DFT results

Task: estimate the DD-PBE0 on HSE06 geometries result for manganese at the aluminum position in wurtzite AlN (charge 0, spin 2, about C3v symmetry, nucleus: Al with 4 N at 1.86 to 1.90 Å, 3.13 Å from the atom with the most spin, mean of 6 alike) (remark: the isotropic part lacks core polarization).
Answer: isotropic hyperfine parameter a for ²⁷Al 4.49 MHz and ²⁷Al anisotropic hyperfine constant b (A∥ = a + 2b) 0.68 MHz